Cu₃Sc₃SeS₅ in P31m (using the Cu₃Al₃SeS₅ cell parameters) was studied in PET-OMat-S (machine-learned potential) (remark: without LO-TO splitting), where its highest phonon wavenumber at q = 0 (without LO–TO splitting) equals 424 cm-1.